- Ge(110)-H surface, neutral Ga atom on Ge's site, 1.36 nm² cell: HSE06-D3(BJ)//r²SCAN+rVV10 (remark: r2SCAN+rVV10 missed its lab check) E(top layer) − E(layer 6) 0.32 eV, 6th-to-2nd-layer segregation energy, negative when segregation is favoured 0.10 eV, segregation energy from the 6th to the 3rd atomic layer, negative if favorable 0.04 eV, energy change on moving the atom from the sixth to the fourth layer 0.00 eV, surface segregation energy from the sixth layer, with the H at the top-layer site going to ½ H₂ gas (negative if favored) -0.07 eV